orthorhombic Gd₃RuO₇ in Cmc2₁, orthorhombic by HSE06 -> computed Eg^dir 2.40 eV
half-Heusler ScPdBi by r2SCAN -> heat of formation -0.91 eV atom⁻¹
Th2NiSi2 in C2/m by r2SCAN -> heat of formation -0.74 eV atom⁻¹
Nb3Co3C in Fd-3m by PBEsol+DMFT at 600 K with a fixed double counting, paramagnetic -> Eg (DMFT, paramagnetic) 0.0 eV, m*/m_band (DMFT) 1.50, Sommerfeld coefficient γ per formula unit from DMFT 24.0 mJ/(mol K²), highest DMFT-calculated instantaneous local moment along the quantization axis 1.71 μB, DMFT long-time local moment along one axis in the paramagnetic state, maximum over sites 0.39 μB
tetragonal Ca₂Sb in I4/mmm, tetragonal by r2SCAN+rVV10 -> crystallographic density Dx 3.59 g/cc, energy relative to competing phases -3 meV atom⁻¹, energy of cohesion 3.47 eV atom⁻¹ [measured: Ca2Sb (I4mm): density 3.65 g/cm³ (single crystal)]
(0001)-oriented rhombohedral BaAl₂Sb₂O₇ surface in R32, rhombohedral by r2SCAN (remark: may be polar) -> γ_surf 1.80 J m⁻²
hexagonal V₂IrC in P6₃/mmc, hexagonal by r2SCAN -> heat of formation -0.62 eV atom⁻¹
monoclinic K₄BaNb₅O₁₅ in C2/m, monoclinic by r2SCAN -> heat of formation -2.86 eV atom⁻¹
chalcopyrite magnesium silicon arsenide by a photovoltaic cell's simulation (drift-diffusion, with HSE06's gap and AMSET on r2SCAN's bands) -> PCE under a 520 nm laser 7.3 %, fill factor under 520 nm laser illumination 70 %, short-circuit current density Jsc normalized to laser irradiance at 520 nm 89 mA/W, open-circuit voltage (VOC) at a laser wavelength of 520 nm 1.17 V
rhombohedral Ca₄NH₅ in R3̄m, rhombohedral by HSE06 -> computed energy band gap 1.66 eV
orthorhombic Mg₃ZnS₄ in Pmn2₁, orthorhombic by r2SCAN+rVV10 -> crystallographic density Dx 2.55 g/cc, energy relative to competing phases 48 meV atom⁻¹, energy of cohesion 3.90 eV atom⁻¹
cubic Ni₆AlGe in Fm3̄m, cubic by r2SCAN -> average volume per atom 11.0 A^3/atom
rhombohedral Y₂CuSe in R3̄m, rhombohedral by r2SCAN (remark: the magnetic order is undecided) -> net magnetic moment μ 0.00 Bohr magnetons per atom
(110)-oriented cubic Dy₄CoAl surface in F4̄3m, cubic by r2SCAN -> γ_surf 1.27 J m⁻²
Li4Ni3Sn3Sb2O16 in Cm by LDA+U, by the generalised Bloch theorem -> energy lowering from the most stable collinear to a spiral spin structure, calculated with generalised Bloch boundary conditions 0.6 meV per magnetic atom, real-space period of the spiral magnetic order using the generalised Bloch theorem 8 Å
orthorhombic Zr₂NbC₃ in Immm, orthorhombic by r2SCAN -> net magnetic moment μ 0.00 Bohr magnetons per atom